1. barium lutetium oxide Ba3Lu2O6 (I4/mmm): MACE-MPA-0+D3(BJ) (machine-learned potential) C44 34.01 GPa, VRH Poisson's ratio 0.337, longitudinal wave velocity of the polycrystalline aggregate 4.382 km s⁻¹, transverse wave speed cT in a polycrystalline solid 2.174 km s⁻¹, elastic-constant Debye temperature TD 277.1 K
2. TaPd2 (Immm), (100) surface, 7.1 Å film: HISS+SOC (remark: doubtful: it includes the strain energy of another functional's geometry) surface energy per unit area 2.39 J/m2
3. KO (potassium peroxide) (Cmce), (110) face, 4.8 Å film: HISS VBM depth below vacuum 3.59 eV
4. AuCu4Sn intermetallic (F-43m), neutral Sn-site vacancy (V_Sn), 24-atom cell: r²SCAN+D3(BJ) density of states within about 0.4 eV of the Fermi energy 0.341 states/eV per atom
5. Ag4BiSb3O4S4 (I4mm): r²SCAN+D3(BJ) formation enthalpy -0.70 eV atom⁻¹
6. In2GaP2As (I-4m2), neutral Li interstitial, 30-atom cell, from the pure elements: vdW-DF3-opt2 (remark: doubtful: it includes the strain energy of another functional's geometry) defect formation enthalpy ΔHf 0.01 eV
7. ScSbSeTe2 (P1), neutral Sc-site vacancy (V_Sc) (site 3 of 3), 30-atom cell, from the pure elements: r²SCAN+D3(BJ) (remark: doubtful: the cell, or its vacuum, may be too small for this result) defect formation enthalpy ΔHf 5.12 eV
8. Ca2GaSi (Amm2): DFT (PBEsol) cell volume per atom 24.3 Å^3/atom